DFT results

According to HSE06 + SOC, holes in BaTi2O5 in C2/m has a (PF/τ)_max (300 K) of 5.6 ×10¹⁰ W/(m K² s), a (PF/τ)_max (600 K) of 8.3 ×10¹⁰ W/(m K² s) and a (PF/τ)_max (900 K) of 12 ×10¹⁰ W/(m K² s).